Simulation summary

1. a-SiO₂ with OH coverage of 4.1 nm⁻², O atom (in C3H9HfNO; bonded to H and Hf) of the adsorbed product of the step (O)2Hf(NEtMe)2* + H2O → (O)2Hf(NEtMe)(OH)* + HNEtMe (earlier: Hf(NEtMe)4 binds at O-H and loses NEtMe as HNEtMe, then the grafted group loses NEtMe as HNEtMe to another O-H), coverage 0.69 × 10¹⁴ cm⁻²: r2SCAN ΔSCF on r2SCAN+rVV10 geometries (remark: its lab check passed, but had no case like this; one small patch, and a learned potential made the glass; the surface is metastable, as it has a lower form; the product may have lower forms) O 1s core-level binding energy (CLBE, from the surface's pre-adsorption vacuum level, aligned to one measured peak) 537.37 eV, EB(O 1s) − EB(substrate O 1s) -0.83 eV, O 1s BE shift from the substrate line (initial-state part only) -0.85 eV, final-state contribution to the O 1s core-level shift relative to the substrate peak 0.02 eV